Simulation summary

Crystal, Space group, Case, Functional, WGP ER (λ = 193 nm) [dB], Transmission of the wire grid at 193 nm [%]
In4Te3Se, P2/c, -, "Meep, on r2SCAN+rVV10", 9.8, 23
BaMgO2, P3121, -, "Meep, on r2SCAN with the gap of HSE06", 12.0, 49
LiSnP, P63mc, -, "Meep, on r2SCAN+rVV10 with the gap of HSE06", 14.9, 33
Ga4GeTe3, Pm-3m, -, "Meep, on r2SCAN+rVV10", 14.4, 29
AlV2O4, Fd-3m, -, "Meep, on r2SCAN", 9.7, 46
VSiO3, C2/c, -, "Meep, on r2SCAN+U with the gap of HSE06", 2.6, 79
ZnMn2O4, I41/amd, -, "Meep, on r2SCAN+U with the gap of HSE06", 34.4, 26
Ti3Ni13, P4/mmm, "gap: HSE06, wavelength: 193, period: 100, width: 30, height: 150", "Meep, on PBEsol", 9.7, 26